Calculated properties

With harmonic transition-state theory on RPBE//rev-vdW-DF2, we obtain for conversion of adsorbed Mo((CH3)3CN)2(N(CH3)2)2 into Mo((CH3)3CN)2(CH3NCH2)(N(CH3)2) and an H atom, both adsorbed, on molybdenum (321) precovered by 16.2 B atoms per square nanometre (1.67 nm² cell) (remark: the barrier may be far too high, as the path may not begin at the reactant's lowest pose; only an estimate, as no saddle converged; may be too fast, as any rise to the separated fragments isn't counted) a log10 of the reactive sticking probability at 300 °C of -19.0.
Calculations on the reaction AlH3(N(CH3)3)* → AlH2(N(CH3)3)* + H* on Rh(111) precovered with 1.9 acac per nm² (1.57 nm² cell, acac: acetylacetonate) with harmonic transition-state theory on RPBE//rev-vdW-DF2 (remark: may be too fast, as any rise to the separated fragments isn't counted) yield a log10 of the reactive sticking coefficient at 300 °C, neglecting site blocking by the layer of 0.0.